Computed values

Compound, Space group, Functional, Formation enthalpy [eV/atom]
Pb2HgSn3Se6, C2/m, MACE-MPA-0 (machine-learned potential), -0.42